Calculated properties

Crystal	Symmetry	Method	Result
Ti3B4N	R-3m	DFT-r2SCAN	formation energy from the elements -1.27 eV atom⁻¹
ordered Mg0.5Zn0.5S	P-4m2	DD-r2SCANH with spin-orbit coupling	excess of the smallest direct bandgap over the fundamental bandgap at the DD-r2SCANH level 0.00 eV
ZnInPS	R3m	DFT-r2SCAN	κL along a at room temperature (BTE, r2SCAN) 12.39 W m-1 K-1; component of the lattice thermal conductivity tensor along b at room temperature (DFT-r2SCAN, BTE) 12.39 W m-1 K-1; κL,c(300 K) from DFT (r2SCAN) + phonon BTE 15.17 W m-1 K-1; phonon mean free path at 50% cumulative lattice thermal conductivity at room temperature (BTE, r2SCAN) 166.6 nm; directionally averaged lattice thermal conductivity κl at room temperature for a monoisotopic composition (Peierls–Boltzmann equation, r2SCAN) 13.52 W m-1 K-1; Γ_4ph/Γ_total of heat-carrying phonons at room temperature (r2SCAN, BTE) 14.6 %
CaMg2Se3	P-3m1	DFT-r2SCAN	high-frequency dielectric constant ε∞ (r2SCAN) 5.59